Ti5GeSi2 [I4/mcm] | DFT-r2SCAN | stiffness coefficient c11 303 GPa | stiffness coefficient c12 56.5 GPa | stiffness coefficient c13 88.5 GPa | stiffness coefficient c33 189 GPa | stiffness coefficient c44 88.6 GPa | stiffness coefficient c66 99.0 GPa